Simulation summary

Formula  Case  Functional  Remark  Result
a-InGaZnO4 model prepared by cooling at 270 K/ps  Zn atom (with a share of the trapped electrons; neighbours O at 1.89, 1.94 and 2.07 Å; nearest metal In at 2.50 Å; 3.5 Å from the defect) at interstitial H (charge -1; as a hydroxyl; nearest metals Ga at 2.5 Å, Zn at 2.6 Å, Ga at 2.6 Å, In at 2.8 Å and Ga at 3.0 Å)  LAK ΔSCF on r²SCAN geometries  not checked against measurements; a learned potential made the glass; metals trap two of the electrons, and in HSE06 such forms are almost never as stable as charge +1; includes a lasting rearrangement of the glass; without the cell's charged background, about 0.2 eV higher per unit of positive charge  Zn 2p chemical shift in binding energy, referenced to the average of all Zn sites in the defect-free film -0.47 eV
amorphous SiO2 with 4.1 F per nm²  surface O atom (bonded to Si, and to C of the adsorbate; 0.9 Å below the adsorbate-free surface's top heavy atom) beside reacted acetone (inserted into a surface Si-O bond), coverage 0.69 per nm²  r²SCAN ΔSCF on r²SCAN+rVV10 geometries  its lab check passed, but had no case like this; one small patch, and a learned potential made the glass; the surface is metastable, as it has a lower form; other products may be lower  oxygen 1s ionisation energy referred to the adsorbate-free surface's vacuum level after calibration against a single measured line 538.35 eV; O 1s chemical shift referenced to the substrate's own O 1s line -0.45 eV; initial-state contribution to the substrate-referenced oxygen 1s binding-energy shift -0.43 eV; final-state (screening) contribution to the O 1s binding energy shift from the substrate line -0.02 eV